DFT results

The nearest metal to an H on metal at an O vacancy holding one H (charge +1) in low-density non-crystalline InGaZnO4 (mass density 5.53 g/cm³) was studied in LAK ΔSCF on r²SCAN geometries (remark: not checked against measurements; a learned potential made the glass; some sites include a lasting rearrangement of the glass), where its dispersion (1 s.d.) of gallium 2p core-level shifts among the 14 such sites occupied by gallium equals 0.38 eV and its dispersion (1 s.d.) of zinc 2p core-level shifts among the 4 such sites occupied by zinc equals 0.17 eV. The metal atom (of those within 4 Å) whose 1s level changes most at an O vacancy (charge +2) in amorphous In-Ga-Zn oxide (In:Ga:Zn = 2:3:1) was studied in LAK ΔSCF on r²SCAN geometries (remark: not checked against measurements; a learned potential made the glass; some sites include a lasting rearrangement of the glass), where its dispersion (1 s.d.) of gallium 2p core-level shifts among the 6 such sites occupied by gallium equals 0.36 eV. A metal with a share of the trapped electrons at interstitial H (charge -1; with two electrons trapped on metals) in amorphous In-Ga-Zn-O (In:Ga:Zn = 2:2:1) was studied in HSE06 ΔSCF on r²SCAN geometries (remark: not checked against measurements; a learned potential made the glass; some sites may ionize in a larger cell; some sites aren't minima in HSE06; some sites include a lasting rearrangement of the glass; most sites are probably less stable than at charge +1), where its dispersion (1 s.d.) of gallium 2p core-level shifts among the 10 such sites occupied by gallium equals 0.12 eV, its dispersion (1 s.d.) of indium 3d core-level shifts among the 39 such sites occupied by indium equals 0.26 eV and its dispersion (1 s.d.) of zinc 2p core-level shifts among the 6 such sites occupied by zinc equals 0.07 eV. The metal atom (of those within 4 Å) whose 1s level changes most at interstitial H (charge +1) in gallium zinc oxide (amorphous, 5 Ga per 1 Zn) was studied in HSE06 ΔSCF on r²SCAN geometries (remark: not checked against measurements; a learned potential made the glass; some sites include a lasting rearrangement of the glass), where its dispersion (1 s.d.) of gallium 2p core-level shifts among the 4 such sites occupied by gallium equals 0.28 eV and its dispersion (1 s.d.) of zinc 2p core-level shifts among the 4 such sites occupied by zinc equals 0.75 eV.